Q: What does r2SCAN+rVV10 give for NaLi2LaBi2 in No. 164?
A: The volume is 25.6 Å³/atom.

Task: estimate the DFT-r2SCAN result for Hf2Ta3Si4 in No. 62.
Answer: density 11.49 g/cm³, energy above competing phases 10 meV/atom, cohesive energy 6.94 eV/atom and states at Fermi level 0.33 per eV per atom

Q: What does DFT-HSE06 give for ordered CaTe0.25S0.75 in No. 139?
A: The computed band gap is 3.01 eV.

Q: What does DFT-r2SCAN give for Cr at infinite dilution in AuCu3-type ScIn3 in No. 221?
A: The heat of solution of Cr on In's site is 0.19 eV, the heat of solution of Cr on In's site at saturation is 0.19 eV, the change of volume by one atom of Cr on In's site is -10.3 Å³ and the binding energy of Cr on In's site with a vacancy is -0.04 eV.

Q: What does r2SCAN+rVV10 give for In2(CN2)3(01-12) surface in No. 167?
A: The surface energy is 0.60 J/m2.

When NaBO2 (R-3c) is measured, the formation enthalpy is -471.8 kcal/mol for Na2B2O4 (298 K).
Q: What does DFT-r2SCAN give for NaBO2 in R-3c?
A: The energy of formation is -2.44 eV/atom.

Task: estimate the DFT-r2SCAN result for CdTa2O6 (cadmium metatantalate) in No. 60.
Answer: shear modulus 61 GPa and Young's modulus 161 GPa

Task: estimate the DFT-HSE06 result for Li2Ti4O9 in No. 165.
Answer: net moment 0.00 μB/atom